{"formula": "In₃RhCa₂ (101̄0)", "sg": "P6₃/mmc", "case": "15.3 Å film", "xc": "GAM", "electronic density of states near the Fermi level (within about 0.2 eV) [states/eV per atom]": 0.620}